{"formula": "wurtzite MgO with 3 Be for Mg in 16 formula units", "case": "one special quasirandom structure, stress-free, space group P1", "xc": "r2SCAN+rVV10", "remark": "not checked against measurements; the wurtzite cell's phonons weren't tested", "mean bond length of Mg [Å]": 2.013, "effective coordination number of Mg": 4.7, "mean bond length of Be [Å]": 1.647, "effective coordination number of Be": 3.3}